Calculated properties

r2SCAN gives the Sr₃Pd₂As₃ (0 1 0) surface (space group #63) a surface energy of 0.64 J/m^2.
r2SCAN predicts that the CdTe (112̄2) surface (space group #186) has a surface energy of 0.35 J/m^2.
r2SCAN predicts that the Au₂Cd₃In (011̄3) surface (space group #156) has a surface energy of 0.50 J/m^2.
r2SCAN gives the Hf₂Zr₂C₃ (1 1 0) surface (space group #15) a surface energy of 2.56 J/m^2.